Computed values

[HSE06] diamond cubic Si in Fd-3m, N on Si's site next to Zn on Si's site, charge 0, spin 1/2, about Cs symmetry, nucleus: Si with 4 Si at 2.36 to 2.37 Å, 3.85 Å from the atom with the most spin, mean of 2 alike (remark: the isotropic part lacks core polarization): smallest-magnitude principal value of the ²⁹Si hyperfine tensor = -3.92 MHz, median-magnitude eigenvalue of A(²⁹Si) = -3.98 MHz, ²⁹Si HF tensor principal value A_ii (largest in magnitude) = -12.1 MHz
[HSE06] 4H-CSi, V_Si–P_Si complex, 4H polytype, charge -1, spin 1, on the hexagonal site of Si and the quasi-cubic site of Si, about Cs symmetry, nucleus: Si with 4 C at 1.82 to 1.90 Å, 1.82 Å from the atom with the most spin, mean of 2 alike (remark: the isotropic part lacks core polarization): smallest-magnitude principal value of the ²⁹Si hyperfine tensor = 14.0 MHz, median-magnitude eigenvalue of A(²⁹Si) = 14.2 MHz, ²⁹Si HF tensor principal value A_ii (largest in magnitude) = 14.5 MHz